DFT results

## copper (Fm-3m, cubic), Rh replacing Cu at the peak of the γ-surface path for a 1/2[1-10] displacement on (110)
r2SCAN results
Bader charge of Rh at the site nearest the fault plane: -0.39 e
nearest-neighbour distance of Rh at the site closest to the fault plane: 2.396 Å
rhodium Bader net charge away from the fault (bulk-like site): -0.42 e
shortest bond length of Rh in the bulk-like region away from the fault: 2.558 Å
ΔV_rel at a site remote from the fault plane: 3.0 Å³

## dissociation of Si(SiH3)F into Si(SiH3) and F in the gas phase
B2GP-PLYP-D3(BJ)//ωB97X-D3(BJ) results
remark: not checked against measurements
D_0: 5.92 eV

## InGaZnO4 (amorphous, low density, 5.24 g/cm³), O atom (neighbours Zn at 1.81 Å (which has 3 O), Ga at 1.84 Å (4 O), In at 2.07 Å (4 O); 2.31 Å from the defect) at an O vacancy (charge +2; the missing O was bonded to 2 In and 2 Zn; nearest metals In at 2.4 Å, Zn at 2.4 Å, Zn at 2.5 Å, In at 2.7 Å and Ga at 3.4 Å)
r²SCAN ΔSCF results
remark: not checked against measurements; a learned potential made the glass; without the cell's charged background, about 0.2 eV higher per unit of positive charge
O 1s core-level binding energy shift relative to the O average in the defect-free film: 0.92 eV

## a-Si3N4 slab terminated by NH2 (4.3 nm⁻²) and NH (4.3 nm⁻²), HfCl4 adsorbed on a full inhibitor layer of trichloro(propyl)silane (bound by Si(nPr)Cl3 + H* → SiC3H7Cl2* + HCl; 2.6 per nm²), 1.16 nm² of surface per supercell
HSE06-D3(BJ)//r²SCAN+rVV10 results
remark: not checked against measurements; one patch of a glass that a learned potential made; the slab has a lower form
molecular adsorption energy, E(surface + molecule) − E(surface) − E(molecule): -0.76 eV